DFT results

transition-state theory on optB88-vdW//r2SCAN+rVV10 run on methyl-functionalized amorphous SiO2 (model of SiOCH) with 2.8 Si-CH3/nm² and 1.4 OH/nm², reaction [C7H5O2]* + Ru(EtCp)2 → EtCp* + [C7H5O2]Ru(EtCp) (Ru(EtCp)2 = bis(ethylcyclopentadienyl)ruthenium) at a full inhibitor layer of benzoic acid (bound by PhCOOH + OH* → C7H5O2* + H2O; 0.7 per nm²), A = 1.45 nm², P = 10 Pa (remark: not checked against measurements; a higher saddle may lie on the way; from a constrained structure, not a true saddle; one patch of a glass that a learned potential made; the slab may have a lower form; with estimated vibrations) finished: base-10 logarithm of the unimolecular rate constant from the adsorbed state in s⁻¹ at 250 °C = -24.6